Computed values

| crystal | system | functional | remark | 0/-2 trap level above the valence band edge of amorphous Al2O3 [eV] |
|---|---|---|---|---|
| interstitial-type O defect near the boundary of non-crystalline Al2O3 on non-crystalline SiO2 | depth 3.4 Å in amorphous Al2O3 measured from interface 1, bonds to 1 O and 1 Si in the +1 charge state and to 2 Si in the -2 state | TASK | one site in one model; includes a wider rearrangement of the stack; the defect moves or rebonds away from this site; not converged with the cell's size; an unsure charge correction; the same calculation in HSE06 missed its lab check | 0.20 |